Computed values

[r2SCAN] TaTiRuO6 (P42nm), -1.5% biaxial strain parallel to (001): lattice constant a = 4.652 Å, lattice constant c = 9.057 Å, density = 7.216 g/cm³, mean distance to the nearest neighbour = 1.962 Å, shortest distance from Ta to its first shell of neighbours = 1.966 Å, longest distance from Ta to its first shell of neighbours = 2.015 Å
[r2SCAN] Al6Ga2N6AsP (Cm), uniaxial strain ∥ [100]: +2%: lattice constant a = 10.91 Å, lattice constant b = 6.597 Å, lattice constant c = 7.931 Å, density = 3.899 g/cm³, mean distance to the nearest neighbour = 1.968 Å, shortest distance from P to its first shell of neighbours = 2.230 Å